Calculated properties

Compound & System & Functional & Ionisation energy [eV] \\
\hline
FeOCl-type titanium nitride bromide & two-dimensional structure, 2 layers & HSE06 & 6.89 \\